At the HSE06 level, Tl4SnSe2S2 (P-1) shows a theoretical bandgap of 1.8 eV.